compound, symmetry, theory, DOS near EF (about ±0.4 eV) [states/eV per atom]
tungsten disulfide (WS2), #31, HSE06+D3(BJ), 0.201